First-principles data

tetragonal Al2HfZn3 [P4/mmm, #123]; DFT (PBEsol); DOS within ~0.2 eV of EF: 0.410 states/eV per atom; ħω_p (directional average): 6.252 eV; ab-plane unscreened plasma frequency: 7.377 eV; Drude plasma energy ħω_p along the c axis: 2.904 eV; direction-averaged ρλ: 11.34 10⁻¹⁶ Ω m²; basal-plane resistivity scaling figure of merit (ρ0λ): 8.490 10⁻¹⁶ Ω m²
tetragonal Sr2MnO4 [I4/mmm, #139], +2.4% biaxial strain in (100), no Poisson relaxation; DFT (PBEsol) (remark: not the ground state); DOS within ~0.2 eV of EF: 0.186 states/eV per atom; electron spin polarization in an energy window around EF: 99.97 %; largest local spin magnetic moment μ_spin: 2.458 Bohr magnetons; E(ε) − E(0): 13.69 meV atom⁻¹; mean in-plane stress (negative in compression): 6.751 GPa [lab value: unstrained Sr2MnO4 (K2NiF4 type, I4/mmm): ordered moment = 2.42 μB (for Mn, along c, neutron diffraction)]
tetragonal SrIrGa3 [I4mm, #107]; hybrid DFT (HSE06); DOS within ~0.2 eV of EF: 0.432 states/eV per atom
tetragonal GdSnAl3 [I4mm, #107]; DFT (r2SCAN); DOS within ~0.2 eV of EF: 0.536 states/eV per atom; electron spin polarization in an energy window around EF: 27.36 %; elastic stiffness constant C11: 91.52 GPa; elastic stiffness constant C12: 60.80 GPa; elastic stiffness constant C13: 49.97 GPa; elastic stiffness constant C33: 87.99 GPa